First-principles data

With RPBE+D3, we obtain for rock-salt MgS (space group Fm-3m) a calculated band gap Eg of 2.97 eV. Calculations on an atomically thin sheet of GaInS₂ (space group R3m) (layer count 2) with PBE+D3(BJ) yield a calculated band gap Eg of 1.48 eV. With GGA-PBEsol, we obtain for the (010) surface of TiSiN2O (space group Cc) (5.8 Å film) a calculated band gap Eg of 1.98 eV. With GGA-PBEsol, we obtain for Sn2Pt2S3Se3Te2 (space group Pm) a calculated band gap Eg of 0.00 eV. Calculations on CrOCl (space group Pmmn) with HSEsol yield a calculated band gap Eg of 3.17 eV. In the lab, it shows a band gap of 3.2 eV. With optB88-vdW, we obtain for InBiSe₂Te (space group R3m) a calculated band gap Eg of 0.46 eV. Calculations on a (110) slab of β-AlLi (thickness t = 8.9 Å) with DFT-LDA yield a calculated band gap Eg of 0.00 eV. Experimentally, bulk AlLi (NaTl type, Fd-3m) has a band gap of 0 eV (metallic, no gap). Calculations on ScInO3 (space group R32) with HSE yield a calculated band gap Eg of 4.34 eV. Calculations on Ba3SiO5 (space group I4/mcm) with GGA-PBE yield a calculated band gap Eg of 3.57 eV. Calculations on a (112̄0) slab of Si₄C (space group R3m) (thickness t = 7.0 Å) with DFT-LDA yield a calculated band gap Eg of 0.00 eV. Measurements on Si0.8C0.2 (alloy, amorphous) find a band gap of 2.0 eV (film, plasma-deposited from SiH4 and C2H4). Calculations on an atomically thin sheet of YCBr (space group C2/m) (layer count 2) with r²SCAN+rVV10 yield a calculated band gap Eg of 0.00 eV. In the lab, bulk YCBr (C2/m) shows a band gap of 0 eV (a metal, no gap). With PBE+D3, we obtain for Bi₄S₃Se₃ (space group C2/m) a calculated band gap Eg of 0.27 eV.